Simulation summary

At the r2SCAN+rVV10 level, a polar o-phase (Pca21) HfO₂ (100) film with 6 layers of metal ions and vacuum on both sides (polarization along c, 1×2 supercell of 51 Å², unpassivated, 2 Lu on Hf sites plus 1 V_O, dopants in the central layers) (remark: not checked against measurements; the doped film is only metastable; includes a rearrangement of a face) shows an E_sol(Lu), bixbyite Lu₂O₃ consumed, monoclinic HfO₂ released of 0.645 eV per Lu and an absolute difference in vacuum-level step between the doped and undoped films of 0.37 eV.

At the r2SCAN+rVV10 level, a free-standing (001) slab of monoclinic (P21/c) ZrO₂ with 6 cation layers (2×1, bare, 2 Lu for Zr and 1 O vacancy per cell (54 Å²), dopants in the cation layer just beneath the outermost one) (remark: not checked against measurements; includes a move of the O vacancy to the surface) shows an E_sol(Lu), bixbyite Lu₂O₃ consumed, monoclinic ZrO₂ released of 0.108 eV per Lu and a doping-induced shift of the dopant-side vacuum level relative to the far-side vacuum level of -1.42 eV.